DFT results

Calculations on an O atom (bonded to 2 In and 1 Ga; 2.60 Å from the defect) at an O vacancy holding two H (charge 0; as two H on metals; the missing O was bonded to 3 In and 1 Zn; nearest metals Zn at 1.9 Å, In at 2.2 Å, In at 2.2 Å, In at 2.3 Å and Ga at 3.1 Å) in a-InGaZnO<sub>4</sub> (cooling rate 3 K/ps) with HSE06 on r2SCAN geometries (remark: such values missed their lab check; a learned potential made the glass) yield a ¹⁷O quadrupole coupling C_Q (eQV_zz/h) of 5.19 MHz.